Simulation summary

- Pt4CuAl3 (Fmmm), (100) surface, 5.9 Å film: GGA-PBEsol work function 4.84 eV
- Ti2TaGe2 (P4/mbm), (100) surface plane, 13.5 Å thick layer: SCAN+rVV10 work function 4.29 eV
- FeCo4Ni8 (C2/m), (100) surface plane, 3.9 Å thick layer: r2SCAN meta-GGA work function 4.31 eV
- YGaGe (P3m1), (11-20) surface plane, 8.2 Å thick layer: HSE06 hybrid DFT work function 4.16 eV
- La3In2Ga (P-3m1), (10-10) surface plane, 9.4 Å thick layer: GGA-PBEsol work function 3.16 eV
- ZrIr6Al5 (Cmmm), (010) surface plane, 12.5 Å thick layer: GGA-PBEsol work function 5.07 eV
- Mn2Rh3Si (Cmmm), (010) surface plane, 12.6 Å thick layer: r2SCAN meta-GGA work function 4.65 eV
- Mg3Ir2PtIn3 (P-62m), (10-10) surface plane, 19.7 Å thick layer: HSE06 hybrid DFT work function 4.10 eV
- SiTe (P-3m1), two-dimensional structure, 4 layers thick: HSE03+SOC work function 3.82 eV
- SrPtGa (P-6m2), (11-20) surface plane, 10.8 Å thick layer: MGGAC work function 3.35 eV
- V2Te3 (C2/m), two-dimensional structure, layer number N = 1: HSE12s work function 4.71 eV
- Mg4La2PtAg (Amm2), (010) surface plane, 6.6 Å thick layer: HISS work function 3.18 eV
- MgTiZn (P4/nmm), (001) surface plane, 10.3 Å thick layer: GGA-PBEsol work function 3.71 eV
- Hf2Zr2S5Te3, sheet: HSE06 hybrid DFT work function 5.09 eV
- SnTe2 (R-3m), two-dimensional structure, layer number N = 1: r²SCAN+D3(BJ) (remark: doubtful: this method may have relaxed the cell to another structure than the given one) work function 5.31 eV
- Ti3InN (C2/m), (100) surface plane, 4.4 Å thick layer: WC work function 3.57 eV